Formula & Theory & Remark & Result \\
\hline
adsorbed V monomer on the p(2×2) buckled-dimer phase of clean Si(100) & transition-state theory on HSE06//r2SCAN+rVV10 with r2SCAN+rVV10's prefactor & the same calculation in r2SCAN+rVV10 missed its lab check on barriers; the adatom is metastable, as it's lower once it enters or rearranges the surface; it lies within the top layers, so is no ordinary adatom; assumes that the spin changes freely along the path; functionals disagree on its spin & rate per path of hopping in the easiest direction (25 °C) 21000 s⁻¹; rate per path of hopping in the easiest direction (100 °C) 1.2e+06 s⁻¹; rate per path of hopping in the easiest direction (250 °C) 1.3e+08 s⁻¹; rate per path of hopping in the easiest direction (400 °C) 1.8e+09 s⁻¹ \\
tin adatom on molybdenum (211) & transition-state theory on r2SCAN+rVV10 & this method missed its lab check on barriers; the slab's magnetism may be an artefact & rate per path of hopping in the easiest direction (25 °C) 340000 s⁻¹; rate per path of hopping in the easiest direction (100 °C) 7.7e+06 s⁻¹; rate per path of hopping in the easiest direction (250 °C) 2.7e+08 s⁻¹; rate per path of hopping in the easiest direction (400 °C) 1.9e+09 s⁻¹ \\
single silver adatom on a bare MgO(100) surface & transition-state theory on r2SCAN+rVV10 & this method missed its lab check on barriers; only a scale, as the barrier is under 3 kT & rate per path of hopping in the easiest direction (400 °C) 4.1e+10 s⁻¹ \\
antimony adatom on tantalum (110) & transition-state theory on RPBE with r2SCAN+rVV10's prefactor & the same calculation in r2SCAN+rVV10 missed its lab check on barriers & rate per path of hopping in the easiest direction (25 °C) 84000 s⁻¹; rate per path of hopping in the easiest direction (100 °C) 2.5e+06 s⁻¹; rate per path of hopping in the easiest direction (250 °C) 1.2e+08 s⁻¹; rate per path of hopping in the easiest direction (400 °C) 1e+09 s⁻¹ \\
isolated Mn adatom on Ni(111) under 1.5% biaxial tensile strain & transition-state theory on RPBE & not checked against measurements; only a scale, as the barrier is under 3 kT & rate per path of hopping in the easiest direction (25 °C) 1.4e+11 s⁻¹; rate per path of hopping in the easiest direction (100 °C) 2.4e+11 s⁻¹; rate per path of hopping in the easiest direction (250 °C) 4.3e+11 s⁻¹; rate per path of hopping in the easiest direction (400 °C) 5.9e+11 s⁻¹ \\
isolated Ni adatom on Ru(0001) under 3% biaxial tensile strain & transition-state theory on PBEsol with r2SCAN+rVV10's prefactor & not checked against measurements & rate per path of hopping in the easiest direction (25 °C) 500000 s⁻¹; rate per path of hopping in the easiest direction (100 °C) 1.2e+07 s⁻¹; rate per path of hopping in the easiest direction (250 °C) 4.6e+08 s⁻¹; rate per path of hopping in the easiest direction (400 °C) 3.5e+09 s⁻¹ \\
lone Ti adatom on 3% biaxially compressed Ag(111) & transition-state theory on PBEsol with r2SCAN+rVV10's prefactor & not checked against measurements; only a scale, as the barrier is under 3 kT & rate per path of hopping in the easiest direction (25 °C) 1e+12 s⁻¹; rate per path of hopping in the easiest direction (100 °C) 1.1e+12 s⁻¹; rate per path of hopping in the easiest direction (250 °C) 1.2e+12 s⁻¹; rate per path of hopping in the easiest direction (400 °C) 1.3e+12 s⁻¹ \\
nickel adatom on rhodium (110) & transition-state theory on RPBE with PBEsol's prefactor & the same calculation in r2SCAN+rVV10 missed its lab check on barriers & rate per path of hopping in the easiest direction (25 °C) 46000 s⁻¹; rate per path of hopping in the easiest direction (100 °C) 1.6e+06 s⁻¹; rate per path of hopping in the easiest direction (250 °C) 9e+07 s⁻¹; rate per path of hopping in the easiest direction (400 °C) 8.4e+08 s⁻¹ \\